{"compound": "Cd3BeS4", "space_group": "I-42m", "method": "DFT-r2SCAN", "position of the strongest infrared absorption band [cm⁻¹]": 471, "integrated molar absorption coefficient of the strongest IR band [km/mol]": 1221, "total infrared intensity [km/mol]": 3082, "largest ω_LO among the polar modes [cm⁻¹]": 518}
{"compound": "brownmillerite-type Ca2MnGaO5", "space_group": "Pnma", "method": "r²SCAN+U", "rms atomic displacement of calcium per Cartesian direction at 0 K [Å]": 0.048, "rms atomic displacement of manganese per Cartesian direction at 0 K [Å]": 0.038, "rms atomic displacement of gallium per Cartesian direction at 0 K [Å]": 0.037, "rms atomic displacement of oxygen per Cartesian direction at 0 K [Å]": 0.059}
{"compound": "LiSr3SbO6", "space_group": "R-3c", "system": "electrons", "method": "HSE06 with spin–orbit coupling", "thermoelectric power at 900 K and a carrier density of 1e+18 cm⁻³ [uV/K]": -523, "thermoelectric power at 900 K and a carrier density of 1e+19 cm⁻³ [uV/K]": -326, "thermoelectric power at 900 K and a carrier density of 1e+20 cm⁻³ [uV/K]": -147}
{"compound": "ErHCl", "space_group": "R-3m", "method": "r²SCAN+rVV10", "rms atomic displacement of erbium per Cartesian direction at 0 K [Å]": 0.033, "rms atomic displacement of hydrogen per Cartesian direction at 0 K [Å]": 0.124, "rms atomic displacement of chlorine per Cartesian direction at 0 K [Å]": 0.052}